Q: What does HSE06 give for CdVAlO4 (Imma)?
A: The energy of formation is -2.4 eV/atom.

Q: What does PBEsol give for Sn$_{2}$GeSeS$_{2}$ (Cm) (remark: doubtful: the cell and its end members may not have kept one structure)?
A: The energy of mixing from Sn2GeSe3 and Sn2GeS3 in the P3m1 structure is 4.044 meV/atom.